| formula | system | functional | remark | W 4f7/2 BE (vs. E_F, one-point calibration to experiment) [eV] | W 4f7/2 binding energy shift relative to the substrate peak [eV] |
|---|---|---|---|---|---|
| clean W(110) surface | surface W atom (bonded to 10 W, and to 2 C of the adsorbate; 0.2 Å above the adsorbate-free surface's top heavy atom) beside the adsorbed product of the step Ru(dmbd)(CO)3 → Ru(dmbd)(CO)2* + CO* (dmbd = 2,3-dimethylbutadiene), coverage 0.88 per nm² | PBEsol ΔSCF on r²SCAN+rVV10 geometries | its lab check passed, but had no case like this; the product may have lower forms | 31.43 | 0.04 |